Calculated properties

With r2SCAN molecular dynamics, we obtain for the recoil ejection of HfBr3 from the surface of a-HfO2 with OH at 6.7 per nm², then bromine-substituted (Br for OH, 6.7 per nm²) (kick along the outward normal to the group HfBr3 as a whole with ligands that it shared with its neighbours, which has 2 Hf-O and 1 Br-Hf bonds to the surface and whose Hf lies 2.07 Å below the highest atom, 1.19 nm² cell at 0 K, one trajectory after a recoil of 10.58 eV) (remark: a learned potential made the glass) an ejection angle from the surface normal as the HfBr3O clears the surface of 14 deg, an in-plane translational energy of HfBr3O on leaving the surface of 0.15 eV, an internal kinetic energy of HfBr3O at the moment of escape of 0.28 eV, a total kinetic energy of the slab atoms at the moment the HfBr3O comes clear of 1.44 eV and a max atomic displacement (slab atoms, at the time of HfBr3O escape) of 0.81 Å.

With r2SCAN molecular dynamics, we obtain for the recoil ejection of In from the surface of rearranged amorphous InGaZnO4 with OH (kick along the outward normal to the In atom, which has 6 In-O bonds to the surface and lies 2.19 Å below the highest atom, 1.16 nm² cell at 0 K, one trajectory after a recoil of 10.3 eV) (remark: may be off, as the trajectory didn't conserve energy well; a learned potential made the glass) an ejection angle from the surface normal as the In(OH)3 clears the surface of 26 deg, an in-plane translational energy of In(OH)3 on leaving the surface of 0.08 eV, an internal kinetic energy of In(OH)3 at the moment of escape of 1.39 eV, a total kinetic energy of the slab atoms at the moment the In(OH)3 comes clear of 1.56 eV and a max atomic displacement (slab atoms, at the time of In(OH)3 escape) of 1.43 Å.

Calculations on the recoil ejection of SiF(OH) from the surface of bare α-quartz SiO2(0001) surface, its dangling bonds closed by Si–O–Si bridges, with HF added (3.5 per nm²) (kick along the outward normal to the group SiF(OH) as a whole, which has 2 Si-O bonds to the surface and whose Si lies 2.08 Å below the highest atom, 1.44 nm² cell at 0 K, one trajectory after a recoil of 19.79 eV) with r2SCAN molecular dynamics yield an ejection angle from the surface normal as the SiFO(OH) clears the surface of 46 deg, an in-plane translational energy of SiFO(OH) on leaving the surface of 0.35 eV, an internal kinetic energy of SiFO(OH) at the moment of escape of 1.66 eV, a total kinetic energy of the slab atoms at the moment the SiFO(OH) comes clear of 4.01 eV and a max atomic displacement (slab atoms, at the time of SiFO(OH) escape) of 1.70 Å.